crystal	functional	remark	log10 of the forward rate constant in s⁻¹ at 200 °C, per site at unit coverages	log10 of the forward rate constant in s⁻¹ at 300 °C, per site at unit coverages	log10 of the forward rate constant in s⁻¹ at 400 °C, per site at unit coverages	log10 of the reverse rate constant in s⁻¹ at 300 °C, per site at unit coverages
surface reaction H2O* + F* ⟶ HF* + OH* on the Mo(110) slab	harmonic transition-state theory on r²SCAN+rVV10//rev-vdW-DF2	the same calculation in rev-vdW-DF2 missed its lab check on barriers	7.1	8.1	8.8	10.2
the reaction CH3C(O)O* + O* → CH2C(O)O* + OH* on Ru(0001)	harmonic transition-state theory on rev-vdW-DF2	this method missed its lab check on barriers; the barrier may be too low, as DFT didn't follow the whole path	-7.0	-3.6	-1.1	3.8